Q: What does r2SCAN+rVV10 give for HfTi3Cr3N7 [I4mm] (remark: not the ground state)?
A: The formation enthalpy is -1.50 eV/atom.

Q: What does PET-MAD-S 1.6+D3(BJ) (machine-learned potential) give for Fr2KYBr6 [Fm-3m]?
A: The formation enthalpy is -2.27 eV/atom.

Task: estimate the PET-OMat-S (machine-learned potential) result for Nb2C [P-3m1].
Answer: formation enthalpy -0.50 eV/atom
Measurements on Nb2C (phase not stated) find a formation enthalpy of -185.8 kJ/mol (298 K).

Q: What does LDA give for PtPd2Te3Se3 [No. 146] (remark: doubtful: it includes the strain energy of another functional's geometry)?
A: The formation enthalpy is -0.37 eV/atom.

Q: What does MACE-MPA-0 (machine-learned potential) give for HfVTa4Si4 [No. 83]?
A: The formation enthalpy is -0.57 eV/atom.

Task: estimate the HSE result for SrMn2F6 [No. 162].
Answer: formation enthalpy -3.28 eV/atom

Task: estimate the PET-OMat-S (machine-learned potential) result for LuRe2 [P63/mmc].
Answer: formation enthalpy -0.32 eV/atom

Task: estimate the GGA-PBEsol result for VB [Pnma].
Answer: formation enthalpy -0.90 eV/atom
As measured, VB (Cmcm) has a formation enthalpy of -138.49 kJ/mol, or -0.71768 eV/atom (298 K).

Q: What does MACE-MPA-0 (machine-learned potential) give for SnSi2Ge6C [No. 8]?
A: The formation enthalpy is 0.23 eV/atom.

Task: estimate the PET-OMat-S (machine-learned potential) result for AgInP2Se6 [No. 163] (remark: doubtful: it includes the strain energy of another functional's geometry).
Answer: formation enthalpy -0.22 eV/atom

Task: estimate the r²SCAN result for ZnTe [No. 186].
Answer: formation enthalpy -0.56 eV/atom
When ZnTe (F-43m) is measured, the formation enthalpy is -28.1 kcal/mol, or -0.609 eV/atom (298 K).

Q: What does GGA-PBEsol give for RuCuAl4 [No. 125]?
A: The formation enthalpy is -0.29 eV/atom.

Task: estimate the r²SCAN result for AgCuAl2Se4 [No. 38].
Answer: formation enthalpy -0.70 eV/atom

Task: estimate the SevenNet-l3i5 (machine-learned potential) result for AgCu9 [No. 83].
Answer: formation enthalpy 0.04 eV/atom

Q: What does PET-MAD-S 1.6 (machine-learned potential) give for K2Sn4SeS7 [No. 1]?
A: The formation enthalpy is -0.78 eV/atom.

Task: estimate the GGA-PBEsol result for La3YSi4 [No. 38].
Answer: formation enthalpy -0.81 eV/atom

Task: estimate the r²SCAN result for LiCl [No. 136].
Answer: formation enthalpy -2.06 eV/atom
Measurements on LiCl (NaCl structure, Fm-3m) find a formation enthalpy of -2.08 eV/atom (298 K).

Q: What does r²SCAN give for LaNi2Ga [No. 194]?
A: The formation enthalpy is -0.51 eV/atom.

Task: estimate the BLYP result for Sn2SiGe5C2 [No. 8] (remark: doubtful: it includes the strain energy of another functional's geometry).
Answer: formation enthalpy 0.56 eV/atom

Task: estimate the r²SCAN result for Mg3SeTe2 [No. 9].
Answer: formation enthalpy -1.19 eV/atom

Q: What does r²SCAN give for a freestanding sheet of Hf2Ti2Se5Te3 [No. 6] (number of layers: 1) (remark: doubtful: it includes the strain energy of another functional's geometry)?
A: The formation enthalpy is -1.20 eV/atom.

Task: estimate the WC result for Rh3Pt5 [No. 139] (remark: doubtful: it includes the strain energy of another functional's geometry).
Answer: formation enthalpy -0.01 eV/atom

Task: estimate the HSE result for HfTi3Mo2C4N2 [No. 5].
Answer: formation enthalpy -0.91 eV/atom

Task: estimate the rVV10 result for CePd2In8 [No. 12] (remark: doubtful: it includes the strain energy of another functional's geometry).
Answer: formation enthalpy -0.23 eV/atom